Simulation summary

Crystal	Space group	System	Functional	Remark	Result
wurtzite aluminum nitride	P63mc	pair made of interstitial nitrogen and a silicon-for-aluminum substitution (N_i–Si_Al), charge -1, spin 1/2, about C1 symmetry, nucleus: N with 1 Si at 1.82 Å and 3 Al at 1.89 to 1.90 Å, 1.82 Å from the atom with the most spin, mean of 2 alike	HSE06 hybrid DFT	this charge is never the stable one	isotropic ¹⁴N hfcc 45.8 MHz; ¹⁴N anisotropic hyperfine constant b (A∥ = a + 2b) 3.11 MHz; ¹⁴N NQCC 0.85 MHz; EFG asymmetry parameter η 0.66; Voronoi atomic spin population ρ 0.079 electrons; site-projected net spin of s character (PAW sphere) 0.015 electrons
h-BN	P63/mmc	Al on B's site next to Be on B's site, at the measured lattice, charge +1, spin 1, about C1 symmetry, nucleus: N with 2 B at 1.44 to 1.45 Å and 1 Be at 1.58 Å, 2.73 Å from the atom with the most spin	r2SCAN on HSE06 geometries	in a test radical the isotropic part was over 25% off the all-electron value	isotropic ¹⁴N hfcc 8.57 MHz; ¹⁴N anisotropic hyperfine constant b (A∥ = a + 2b) 7.74 MHz